DFT results

Ti$_6$Sc$_2$N in Fm$\bar{3}$m, #225 (+3% uniaxial strain along [001]) was studied in r2SCAN, where its DOS within ~0.2 eV of E$_F$ equals 1.251 states/eV per atom, its strain energy equals 2.252 meV per atom and its uniaxial stress (+ tensile, − compressive) equals 1.447 GPa.
Within HSE06, Au2Ag6Bi in Immm (+2.25% shear strain between [100] and [001]) (remark: doubtful) is found to have a DOS within ~0.2 eV of E$_F$ of 0.219 states/eV per atom.
TaCo2Al5 in I4/mmm (at 6 GPa) was studied in HISS+SOC, where its DOS within ~0.2 eV of E$_F$ equals 0.097 states/eV per atom.
Within r2SCAN, WRe$_4$Ta$_2$ in C2/m, #12 is found to have a DOS within ~0.2 eV of E$_F$ of 0.639 states/eV per atom, an isotropic shear modulus μ (Hill approximation) of 157.5 GPa, an E$_{Hill}$ of 405.9 GPa, a Poisson's ratio from the Hill-averaged bulk and shear moduli of 0.288, a v$_L$ (polycrystal) of 5.219 km/s and a transverse wave speed c$_T$ in a polycrystalline solid of 2.845 km/s.
Within PBEsol, In$_3$AgAu$_3$Pd$_2$ in P$\bar{6}$2m, #189 (at 5 GPa) (remark: doubtful) is found to have a DOS within ~0.2 eV of E$_F$ of 0.308 states/eV per atom.
Within PBEsol, Au5Zn4Pb in P4/mmm is found to have a DOS within ~0.2 eV of E$_F$ of 0.271 states/eV per atom.
Within OFR2, HfTiCu in P4/nmm (+1.5% biaxial strain in the (110) plane) is found to have a DOS within ~0.2 eV of E$_F$ of 0.547 states/eV per atom.
Within PBEsol, SnPd$_4$U in F$\bar{4}$3m, #216 (remark: doubtful) is found to have a DOS within ~0.2 eV of E$_F$ of 1.807 states/eV per atom, an elastic modulus C$_{11}$ of 213.8 GPa, an elastic modulus C$_{12}$ of 136.8 GPa, a max. atomic spin moment m$_s$ of 1.726 μB, a Poisson's ratio from the Hill-averaged bulk and shear moduli of 0.353 and a v$_L$ (polycrystal) of 4.337 km/s.